Simulation summary

Zr5Sn3N (space group P63/mcm, hexagonal) by r²SCAN => volume per atom 19.9 Å3/atom